bare monoclinic HfO2(-111), surface O atom (bonded to 2 Hf, and to C of the adsorbate; level with the adsorbate-free surface's top heavy atom) beside intact adsorbed acetic acid, coverage 0.76 per nm² by r²SCAN+rVV10 (remark: at best metastable, as a reacted form is lower) → minimum bond distance r_min(O–Hf) 2.10 Å, O-Hf bond length (max) 2.21 Å, interatomic distance of the O-C bond (substrate to adsorbate) 1.40 Å